Computed values

Formula & Space group & System & Functional & E$_{f}$ [eV per atom] & measured \\
\hline
Dy$_{2}$In$_{2}$PdPt$_{3}$ & No. 115 & - & GGA-PBE & -0.89 & - \\
antimony(V) fluoride (SbF$_{5}$) & No. 194 & - & r2SCAN+rVV10 & -2.33 & - \\
TiCrBeB2 & P42/mnm & no spin & r²SCAN & -0.48 & - \\
CsNa$_{5}$Te$_{3}$ & No. 164 & - & r2SCAN+rVV10 & -1.09 & - \\
elemental antimony (Sb) & No. 66 & - & r2SCAN+rVV10 & 0.04 & Sb (amorphous, IV, explosive): formation enthalpy = 2.54 kcal/mol (298 K, relative to crystalline Sb III) \\
Mn3F8 & C2/m & - & r2SCAN+U & -2.80 & - \\
dibarium ferrite (Ba$_{2}$Fe$_{2}$O$_{5}$) & No. 139 & - & r2SCAN+rVV10 & -2.24 & - \\
F$_{12}$Pb$_{2}$Zn$_{3}$ & No. 148 & - & r2SCAN+rVV10 & -2.39 & - \\
ScHfAl & P63/mmc & - & GGA-PBE & -0.28 & - \\
AuCs$_{2}$I & No. 166 & - & GGA-PBE & -0.94 & - \\
CaFe$_{2}$P$_{2}$ & No. 139 & - & r2SCAN+rVV10 & -0.75 & - \\
CuC$_{6}$N$_{2}$H$_{8}$Cl & No. 15 & - & r2SCAN+rVV10 & -0.14 & - \\